ordered Cd0.5Zn0.5Pd [Fm-3m] by HSEsol (remark: without LO-TO splitting) -> highest Γ-point phonon frequency 188 cm^-1
MgCd4S3Se2 [R3m] by GGA-PBEsol (remark: without LO-TO splitting) -> highest Γ-point phonon frequency 355 cm^-1
Ru3Ge4 [C2/m] by MACE-MPA-0 (machine-learned potential) (remark: without LO-TO splitting) -> highest Γ-point phonon frequency 253 cm^-1
Sc4GeSe3 [Cmmm] by GGA-PBEsol (remark: without LO-TO splitting) -> highest Γ-point phonon frequency 260 cm^-1
NaLi2AcP2 [P-3m1] by PET-OMat-S (machine-learned potential) (remark: without LO-TO splitting) -> highest Γ-point phonon frequency 363 cm^-1
V2PdAuNi8 [P-4m2] by MACE-MPA-0 (machine-learned potential) (remark: without LO-TO splitting) -> highest Γ-point phonon frequency 390 cm^-1
Al5Sb3As2 [C2] by GGA-PBEsol (remark: without LO-TO splitting) -> highest Γ-point phonon frequency 336 cm^-1
VSnSe2Te2 [P2/m] by r2SCAN+D3(BJ) (remark: not the ground state; doubtful: it relaxed to a cell whose proportions differ from the given one's by over 8%; without LO-TO splitting) -> highest Γ-point phonon frequency 267 cm^-1
Cr6WSi [Pm-3] by SevenNet-0 (machine-learned potential) (remark: without LO-TO splitting) -> highest Γ-point phonon frequency 327 cm^-1
K2TeI6 [R-3] by PET-MAD-S 1.6+D3(BJ) (machine-learned potential) (remark: without LO-TO splitting) -> highest Γ-point phonon frequency 162 cm^-1
Cs4MgCdSi2 [C2/m] by GGA-PBEsol (remark: without LO-TO splitting) -> highest Γ-point phonon frequency 363 cm^-1
SnMoS4 [Cm] by rVV10 (remark: without LO-TO splitting) -> highest Γ-point phonon frequency 399 cm^-1